Calculations on an O atom (bonded to 1 In, 1 Ga and 1 Zn; 3.37 Å from the defect) at interstitial H (charge +1; as a hydroxyl; nearest metals Ga at 2.4 Å, In at 2.6 Å, Zn at 2.8 Å, Ga at 3.2 Å and Zn at 3.3 Å) in InGaZnO4 (amorphous, low density, 4.75 g/cm³) with HSE06 on r2SCAN geometries (remark: such values missed their lab check; a learned potential made the glass) yield a quadrupole coupling C_Q of ¹⁷O of 3.84 MHz.